| Compound | Symmetry | System | Functional | Remark | Result | lab value |
|---|---|---|---|---|---|---|
| SnSi5C4Ge2 | P3m1, no. 156 | - | vdW-DF-cx | - | electronic DOS in a window of about ±0.4 eV centered on the Fermi energy 0.143 states/eV per atom | - |
| zirconium antimonide (Zr3Sb) | Pm-3m, no. 221 | - | hybrid DFT (HSE06) | - | calculated E_g 0.00 eV | - |
| calcium tantalum oxide (CaTa2O6) | Imm2, no. 44 | - | DD-RSH-CAM | - | calculated minimum direct band gap 5.213 eV | - |
| GeSi7 | P3m1, no. 156 | under biaxial strain of -0.5% in the (10-10) plane | OFR2 | - | E_strained − E_unstrained 0.794 meV/atom; mean in-plane stress (negative in compression) -1.091 GPa | - |
| Pt-Ag-Cu compound PtAgCu2 | I4/mmm, no. 139 | - | DFT (PBEsol) | - | formation energy per atom -0.04 eV atom⁻¹ | - |
| calcium mercury zinc telluride (Ca2HgZnTe4) | R3m, no. 160 | - | hybrid DFT (HSE06) | without LO-TO splitting | highest Γ-point phonon frequency 229 1/cm | - |
| Ti3Mo2 | R-3m | +2% biaxial strain in the (0001) plane | DFT (r2SCAN) | - | out-of-plane strain normal to (0001) -1.580 % | - |
| Zr-Pd-Ag compound Zr4PdAg | P4/mmm, no. 123 | - | WC | - | electronic DOS in a window of about ±0.4 eV centered on the Fermi energy 0.663 states/eV per atom | - |
| LiZnP | F-43m | -1% biaxial strain in the (111) plane | DD-RSH-CAM | - | calculated E_g 1.89 eV | unstrained LiZnP (half-Heusler, F-43m): band gap = 2.04 eV |
| GeBi2STe3 | R3m, no. 160 | - | rVV10 | - | volume 31.9 Å³ per atom | - |
| CaBrF | F-43m | - | AFQMC | - | atomisation energy per atom 4.242 eV atom⁻¹ | - |
| YCdNS | R-3m | - | DFT (r2SCAN) | - | CBM effective mass 0.24 m_e | - |
| Rh-Cu-Al compound RhCu2Al | P4mm, no. 99 | - | RPA@r2SCAN | - | formation energy per atom -0.38 eV atom⁻¹ | - |
| TiHfN2S | I4mm, no. 107 | - | MS0 | - | formation energy per atom -1.56 eV atom⁻¹ | - |
| yttrium silver lead sulfide (YAgPb2S4) | P2/m, no. 10 | - | PET-OMat-S (machine-learned potential) | - | volume 24.2 Å³ per atom | - |
| LaRhNi | Imma | - | PET-OMat-S (machine-learned potential) | - | formation energy per atom -0.54 eV atom⁻¹ | - |
| Ba2HfZrO6 | P4/mmm | - | DFT (r2SCAN) | without LO-TO splitting | highest Γ-point phonon frequency 782 1/cm | - |
| Ti3Mo4 | R3m | - | DFT (PBEsol) | - | resistivity ρ at 300 K 37.2 micro-ohm cm | - |
| Cs3Ag2Cl2Br3 | I4/mmm | - | LDA (VWN) | - | calculated minimum direct band gap 2.204 eV | - |
| calcium cadmium germanide (CaCdGe) | P4/nmm, no. 129 | - | PET-MAD-S 1.6 (machine-learned potential) | without LO-TO splitting | highest Γ-point phonon frequency 186 1/cm | - |
| TaNaOCl4 | C2, no. 5 | - | DFT (LDA) | without LO-TO splitting | highest Γ-point phonon frequency 547 1/cm | - |
| Ag-Ga compound Ag3Ga | Pm-3m, no. 221 | - | hybrid DFT (HSE06) | doubtful: the k-mesh, or the interpolation on it, may be too coarse | electronic DOS in a window of about ±0.2 eV centered on the Fermi energy 0.267 states/eV per atom; average electron speed at the Fermi level 12.77 10⁵ m/s | - |
| In3Al2AsSb4 | R3m | +1% biaxial strain in the (10-10) plane | hybrid DFT (HSE06) | - | calculated minimum direct band gap 0.203 eV | - |
| Ta-Nb compound Ta3Nb4 | I4/mmm, no. 139 | (110)-plane biaxial strain: +1.5%, cell clamped out of plane | optB86b-vdW | - | calculated E_g 0.00 eV | - |